DFT-PBEsol run on Pb5SSe3Te [I4mm, #107], uniaxially strained by -2.25% along [001] (remark: doubtful: the gap is so narrow that the bands may be crossed or inverted) finished: calculated E_g^dir = 0.091 eV
mBEEF run on GaAl2P2As [I-4m2, #119], biaxial ε_∥ = +3%, (001) plane finished: calculated E_g^dir = 1.738 eV
DD-r2SCANH run on BaMg2As2O8 [R-3, #148] finished: calculated E_g^dir = 7.713 eV
ωB97X run on TlSeS [P21/c, #14] finished: calculated E_g^dir = 6.090 eV
DFT-HSE06 run on Cs3NbO2S2 [Imm2, #44] finished: calculated E_g^dir = 4.065 eV
HSE06+D3(BJ) run on SrBi2O4 [C2/m], +2% uniaxial strain along [001], other dimensions held finished: calculated E_g^dir = 3.858 eV, E(ε) − E(0) = 0.868 meV per atom, uniaxial tensile stress (negative in compression) = 0.769 GPa
HSE06+D3(BJ) run on Mo3S3Se2Te [Cm, #8], (001)-plane biaxial strain: +1.5%, cell clamped out of plane finished: calculated E_g^dir = 1.688 eV, E(ε) − E(0) = 7.146 meV per atom, mean biaxial stress (tension positive) = 3.966 GPa
DFT-HSE06 run on TiSi2C3 [I-4m2, #119] finished: calculated E_g^dir = 1.698 eV
r2SCAN+D3(BJ) run on In2Te5 [C2/m], +2.25% uniaxial strain along [010] finished: calculated E_g^dir = 1.226 eV
DFT-r2SCAN run on YSc2In3S6 [C2/m, #12], lattice parameters set to YSc2In3Se6 values finished: calculated E_g^dir = 1.460 eV
DFT-r2SCAN run on Ba2SSe [P4/mmm] finished: calculated E_g^dir = 2.464 eV
DFT-HSE06 run on TlInSe2 [R3m, #160] finished: calculated E_g^dir = 1.175 eV; vs experimental value: TlInSe2 (TlSe type, I4/mcm): smallest direct gap = 1.36 eV (single crystal, forbidden direct transition, extrapolated to zero pressure, optical absorption)